DFT (PBEsol) run on tetragonal BaTi₄O₆ (space group P4/mmm, tetragonal), neutral Ti vacancy (5-fold site), 33-atom cell, from the pure elements finished: ΔEf = 4.08 eV
DFT (r2SCAN) run on tetragonal Zr₄ZnGa (space group I422, tetragonal) finished: lattice constant a = 6.914 Å, lattice constant c = 5.053 Å
PET-OMat-S (machine-learned potential) run on tetragonal Mg₂Sc₂Ag₃Zn (space group P-4m2, tetragonal), neutral Ag antisite on the Mg site, 32-atom cell, from the pure elements finished: ΔEf = 0.42 eV
r²SCAN+rVV10 run on monoclinic nickel(II) metavanadate (space group C2/c, monoclinic), neutral O self-interstitial, 36-atom cell, from the pure elements (remark: doubtful: it includes the strain energy of another functional's geometry) finished: ΔEf = 1.04 eV
WC run on cubic MgIrRhAl (space group F-43m, cubic), (110) slab, 10.7 Å film finished: computed Eg = 0.00 eV
hybrid DFT (HSE06) run on AgCu19 (space group P-1), neutral Cu vacancy (site 9 of 10), 40-atom cell, Ag-rich (remark: doubtful: it includes the strain energy of another functional's geometry) finished: ΔEf = 1.03 eV
mBEEF run on orthorhombic ScGaAl₂N₄ (space group Cmmm, orthorhombic), substitutional Si on the Ga site, 1 in 4 finished: computed ε(lowest unoccupied) − ε(highest occupied) = 0.000 eV
hybrid DFT (HSE06) run on monoclinic Mn₂FeCo₅B₄ (space group Cm, monoclinic) finished: electronic density of states near the Fermi level (within about 0.4 eV) = 0.211 states/eV per atom, spin polarization near the Fermi level = -18.09 %, maximum local spin moment = 3.178 μB
hybrid DFT (HSE06) run on SrCa4Mg (space group P4/mmm), (110) surface, 8.5 Å film finished: WF = 2.79 eV
hybrid DFT (HSE06) run on orthorhombic Fe₅Ir (space group Cmmm, orthorhombic), (010) slab, 13.0 Å film (remark: doubtful: it includes the strain energy of another functional's geometry) finished: surface energy = 1.99 J/m²
DFT (r2SCAN) run on CaMg5Cu2 (space group Immm) finished: B0 = 44 GPa
hybrid DFT (HSE06) run on monoclinic Sc₃NO₃ (space group P2₁/m, monoclinic), (010) slab, 7.8 Å film finished: mean distance to the closest neighbouring atom = 2.037 Å, height difference between the highest and lowest nuclei in the film = 7.297 Å, smallest interatomic separation = 1.951 Å